Calculated properties

| crystal | system | method | ground-state q_Bader(Ti) [e] | Bader charge on core-ionised Ti, counting the hole's positive charge [e] |
|---|---|---|---|---|
| bare TiN(100) | surface Ti atom (bonded to 5 N, and to C of the adsorbate; 0.1 Å below the adsorbate-free surface's top heavy atom) beside intact adsorbed AlMe2Cl, coverage 0.86 per nm² | r2SCAN on r2SCAN+rVV10 geometries | 1.81 | 1.43 |